Simulation summary

Crystal & Symmetry & Method & Remark & Electronic density of states near the Fermi level (within about 0.4 eV) [states/eV per atom] & Spin polarization ratio near the Fermi energy [%] & Maximum spin magnetic moment on a single atom [μB] \\
\hline
UIr2Ge2 & I4/mmm & BEEF-vdW & not the ground state & 1.439 & 67.25 & 2.298 \\